Computed values

| Crystal | Space group | System | Functional | CBM depth below vacuum [eV] | experimental value |
|---|---|---|---|---|---|
| ZnO (10-10) surface | P63mc | terminated by Zn2O2 over Zn3O3, from the bulk band edges | DFT-r2SCAN | 4.98 | ZnO (wurtzite, P63mc): electron affinity = 4.35 eV |
| MnCaP2O7 (110) surface | P-1 | terminated by 2 O over Mn, from the bulk band edges | DFT-HSE06 | 1.88 | - |